First-principles data

r2SCAN gives TiMgBiO5 (space group P2_1/c) an average volume per atom of 13.8 Å³/atom.

r2SCAN predicts that Ta8CN7 (space group Fm-3m) has an average volume per atom of 10.7 Å³/atom.